{"formula": "baddeleyite-type HfO2", "case": "Ni interstitial, charge 0, atom: Hf with 7 O at 2.05 to 2.32 Å and 1 Ni at 2.59 Å, 2.6 Å from the defect", "xc": "r²SCAN ΔSCF", "remark": "such values missed their lab check, which had only other elements; the frozen core may make Hf's shifts 10 to 20% too large", "Hf 4f BE shift vs. pristine crystal [eV]": -0.49, "initial-state component of the hafnium 4f XPS chemical shift, referenced to the defect-free host [eV]": -0.21, "final-state contribution to the Hf 4f core-level shift relative to the perfect crystal [eV]": -0.28}